{"compound": "NiGa2S4 (nickel gallium sulfide)", "space_group": "#12", "method": "rVV10", "magnetization M [μB/atom]": 0.00}
{"compound": "BaFe2SbAs", "space_group": "#107", "system": "on the lattice of BaMn2SbAs", "method": "PBEsol+SOC", "magnetization M [μB/atom]": 0.18}
{"compound": "WVMo2S8", "space_group": "#187", "method": "HSE06+D3(BJ)", "magnetization M [μB/atom]": 0.08}
{"compound": "CoAlGe", "space_group": "#129", "method": "OFR2", "magnetization M [μB/atom]": 0.17}